formula, space group, case, functional, remark, result
β-Ga2O3, C2/m, "Ti on Ga's site next to a vacancy of Ga, charge -2, on the Ga site with 4 O at 1.84 to 1.87 Å", r2SCAN, "such values missed their lab check, which had only other elements", "initial-state Ga 2p core-level shift (CLS) in binding energy vs. pristine bulk, mean over 4 atoms 2.9 Å from the defect centre -0.60 eV; initial-state Ga 2p core-level shift (CLS) in binding energy vs. pristine bulk, mean over 3 atoms 3.4 Å from the defect centre -0.58 eV"
"CdTe:Cl (F-43m, N_Cl = 4.5×10²⁰ cm⁻³, 3.12% of Te sites)", -, "ordered doping with neutral centers, lattice parameters constrained to undoped r2SCAN+rVV10 values, excluding spin-orbit coupling", LAK on r2SCAN geometries, not checked against measurements, "EF − EC (rigid-band approximation, undoped host at the same electron concentration) 0.967 eV; rigid-band DOS at EF of the host at the same n-type carrier concentration 2e+21 per eV per cm³"
bare (111)-oriented rhodium surface, -, "surface Rh atom (bonded to 9 Rh, and to W of the adsorbate; 0.1 Å above the adsorbate-free surface's top heavy atom) beside reacted WOCl4 (split into Cl2OW (on Rh) and 2 × Cl (on Rh)), surface concentration Γ = 1.01 nm⁻²", RPBE ΔSCF on r2SCAN+rVV10 geometries, "its lab check passed, but had no case like this; other products may be lower", "Rh 3d5/2 binding energy (referenced to the Fermi level, calibrated to one measured line) 307.42 eV; XPS chemical shift of Rh 3d5/2 from the substrate component 0.20 eV"
amorphous HfO2 with 6.7 OH per nm², -, "band of the bend of OH bonded to two Hf (the 3rd highest in wavenumber of 5 such; one mode per cell) at the reacting site before the step O-H* + MoO2Cl2 → O-MoO2Cl* + HCl, 1.2 nm² cell", PBEsol, "not checked against measurements; one small patch, and a learned potential made the glass", IIR per cell (E ⊥ surface) 0.6 km/mol